{"formula": "ordered Ge0.5Si0.5O2(001) surface", "sg": "P21/c", "case": "slab thickness = 9.4 Å", "xc": "PBEsol", "EA [eV]": 4.56}
{"formula": "LiAgF2(100) surface", "sg": "Pmn21", "case": "slab thickness = 4.7 Å", "xc": "PBEsol", "EA [eV]": 4.09}
{"formula": "ZrV2O6H2", "case": "sheet", "xc": "PBE", "EA [eV]": 5.06}
{"formula": "BiSbSeTe2", "sg": "R3m", "case": "freestanding sheet, 2L", "xc": "PBE+D3", "remark": "doubtful", "EA [eV]": 4.58}